DFT results

Formula & Case & Method & Remark & Result \\
\hline
amorphous HfO2 with 6.7 OH groups/nm² & C atom (bonded to H and 2 N; C-N 1.33 to 1.34 Å) of intact adsorbed 1,2,4-triazole, coverage 0.84 per nm² & r2SCAN ΔSCF on r2SCAN+rVV10 geometries & not checked against measurements; one small patch, and a learned potential made the glass; less sure, as electrons probably drifted into a level that the hole pulls down & core-level C 1s binding-energy shift (relative to C bonded to H and 2 N in gaseous triazole, 1.32 and 1.34 Å from its heavy neighbours) -0.98 eV; final-state (screening) part of the C 1s shift (relative to C bonded to H and 2 N in gaseous triazole, 1.32 and 1.34 Å from its heavy neighbours) -1.43 eV \\
clean α-Al2O3(0001) surface & C atom (bonded to 2 H, O and C) of intact adsorbed EtOH, coverage 0.73 per nm² & PBEsol ΔSCF on r2SCAN+rVV10 geometries & not checked against measurements & core-level C 1s binding-energy shift (relative to C bonded to 2 H, O and C in gaseous EtOH) 0.16 eV \\
clean Mo(110) & C atom (bonded to 3 H and C; C-C 1.51 Å) of intact adsorbed acetone, coverage 0.89 per nm² & r2SCAN ΔSCF on r2SCAN+rVV10 geometries & not checked against measurements & core-level C 1s binding-energy shift (relative to C bonded to 3 H and C in gaseous acetone, after adding the adsorbate-free surface's work function) -1.92 eV; initial-state part of the C 1s shift (relative to C bonded to 3 H and C in gaseous acetone, after adding the adsorbate-free surface's work function) 0.53 eV; final-state (screening) part of the C 1s shift (relative to C bonded to 3 H and C in gaseous acetone, after adding the adsorbate-free surface's work function) -2.45 eV \\
(0001)-oriented crystalline SiO2 (α-quartz) with 9.7 geminal surface hydroxyls per nm² & C atom (in C8H26N4Sn; bonded to 3 H and N; one of 8 alike) of reacted Sn(NMe2)4 (turned into C8H26N4Sn (with H2 from the slab, on O)), coverage 0.70 per nm² & HSE06 ΔSCF on r2SCAN+rVV10 geometries & not checked against measurements; other products may be lower & C 1s core-level shift relative to C bonded to 3 H and N in gas-phase Sn(NMe2)4 0.68 eV \\